{"compound": "β-Si3N4", "system": "As-for-N substitution (As(N)), N site in a shell of 3 Si, mean radius 1.74 Å, charge states -3 and -4 with net moments of 1 μB and 0 μB respectively", "method": "r2SCAN", "remark": "it has rearranged away from the named sites; one charge is never the lowest (negative U); an unsure charge correction", "configuration-coordinate difference ΔQ between the q = -3 and q = -4 equilibrium geometries [amu^½ Å]": 3.89, "maximum atomic displacement between charge states -3 and -4 [angstrom]": 0.36}
{"compound": "amorphous InGaZnO4 with 6.9 OH per nm²", "system": "surface Ga atom (bonded to 3 O, and to C of the adsorbate; 2.2 Å below the adsorbate-free surface's top heavy atom) beside intact adsorbed CO, coverage 0.86 per nm²", "method": "PBEsol ΔSCF on r2SCAN+rVV10 geometries", "remark": "its lab check passed, but had no case like this; one small patch, and a learned potential made the glass; the surface is metastable, as it has a lower form; at best metastable, as a reacted form is lower; a bond of the surface opens", "Ga 2p3/2 core-level shift with respect to the substrate line [eV]": 0.33}
{"compound": "Pd4SrB", "space_group": "Pnma", "system": "r2SCAN-optimized geometry with lattice parameters b < a < c", "method": "r2SCAN + spin-orbit coupling", "G/A (ballistic) across (111) [×10¹⁵ S/m²]": 0.325}
{"compound": "gas-phase dissociation Hdmap → (CH3)2NCH2CHCH3 + OH", "system": "parent molecule: 1-dimethylamino-2-propanol", "method": "ωB97M-V//ωB97X-D3(BJ)", "remark": "not checked against measurements", "bond cleavage energy at 0 K [eV]": 4.12}